[DFT (r2SCAN)] Li2AlBS4 (I-4), Ge substituting for B, 1 in 8: total spin magnetic moment of the cell = 1 μB, highest spin magnetic moment among all atomic sites = 0.206 μB
[Hartree-Fock] Cu3NbS2Te2 (Cmm2, No. 35), neutral Nb self-interstitial, 32 atoms per supercell: total spin magnetic moment of the cell = 1 μB, highest spin magnetic moment among all atomic sites = 1.621 μB
[DFT (r2SCAN)] w-BN (P6_3mc, No. 186), substitutional Cl on the N site, 4.17% Cl substitution (remark: doubtful: the cell's symmetry or starting geometry may have kept it from a lower structure): total spin magnetic moment of the cell = 1.937 μB, highest spin magnetic moment among all atomic sites = 0.158 μB
[DFT (PBEsol)] Chevrel-phase Mo3S4, substitutional vanadium on the Mo site, site fraction 1/12 (remark: doubtful: the moment doesn't fit the electron count, so bands are partly filled on this k-mesh): total spin magnetic moment of the cell = 0.504 μB, highest spin magnetic moment among all atomic sites = 0.222 μB
[r2SCAN+D3(BJ)-ATM] K2TiWN4 (I-4, No. 82), neutral K vacancy (site 1 of 2), 40 atoms per supercell (remark: doubtful: the moment doesn't fit the electron count, so bands are partly filled on this k-mesh): total spin magnetic moment of the cell = 0.850 μB, highest spin magnetic moment among all atomic sites = 0.055 μB
[rVV10] Sc2Br2Cl (C2/m, No. 12), neutral Sc self-interstitial, 30 atoms per supercell (remark: doubtful): total spin magnetic moment of the cell = 0.362 μB, highest spin magnetic moment among all atomic sites = 0.025 μB
[r2SCAN+rVV10] YBr3, neutral Br-on-Y antisite in a sheet, 32-atom cell: total spin magnetic moment of the cell = 2 μB, highest spin magnetic moment among all atomic sites = 0.733 μB
[rev-vdW-DF2] Nb4Co5Sb5 (I-4, No. 82), neutral Sb-on-Co antisite (7-fold site), 28 atoms per supercell (remark: doubtful: the moment doesn't fit the electron count, so bands are partly filled on this k-mesh): total spin magnetic moment of the cell = 0.738 μB, highest spin magnetic moment among all atomic sites = 0.173 μB
[DFT (PBEsol)] ZrS (P4/nmm), Fe substituting for Zr, 1 in 16 (remark: doubtful): total spin magnetic moment of the cell = 0.737 μB
[DFT (PBEsol)] tiemannite (HgSe), substitutional Co on the Hg site, 6.25% Co substitution: total spin magnetic moment of the cell = 2.926 μB, highest spin magnetic moment among all atomic sites = 2.023 μB
[optB86b-vdW] Cd5ZnS6 (Pm), neutral Cd vacancy (site 5 of 5), 24-atom cell (remark: doubtful: the moment doesn't fit the electron count, so bands are partly filled on this k-mesh): total spin magnetic moment of the cell = 1.393 μB, highest spin magnetic moment among all atomic sites = 0.219 μB
[DFT (PBEsol)] W2MoS4Te2, neutral Mo-on-Te antisite (next to 1 Mo and 2 W) in a sheet, 27 atoms per supercell: total spin magnetic moment of the cell = 2 μB, highest spin magnetic moment among all atomic sites = 1.453 μB
[DFT (r2SCAN)] K4H2ClBr (P2/m, No. 10), neutral Br vacancy, 32 atoms per supercell: total spin magnetic moment of the cell = 1 μB, highest spin magnetic moment among all atomic sites = 0.019 μB
[WC] La2FeSnO6 (R-3), Zr substituting for La, 1 in 6 (remark: not the ground state): total spin magnetic moment of the cell = 13 μB, highest spin magnetic moment among all atomic sites = 3.903 μB
[WC] MgCu2SiS4 (Pmn21), Lu substituting for Mg, 1 in 4: total spin magnetic moment of the cell = 0.912 μB, highest spin magnetic moment among all atomic sites = 0.280 μB
[BLYP] monoclinic InTaO4, substitutional Pt on the Ta site, site fraction 1/4: total spin magnetic moment of the cell = 0.999 μB, highest spin magnetic moment among all atomic sites = 0.353 μB